DFT results

crystal & symmetry & method & total energy with respect to the P1 structure [meV/atom] \\
\hline
SiO$_2$ & P6$_2$22 & rigid-ion Morse (force field) & -194.4 \\